Calculated properties

L10 PdHg, pH: 14
functional: r2SCAN
OH adsorption potential (r2SCAN): 0.95 V
OH electrosorption valency γ (r²SCAN meta-GGA): -1.0

monoclinic Pt3Ge [C2/m, No. 12], pH: 0
functional: r2SCAN
OH adsorption potential (r2SCAN): 0.38 V
OH electrosorption valency γ (r²SCAN meta-GGA): -1.0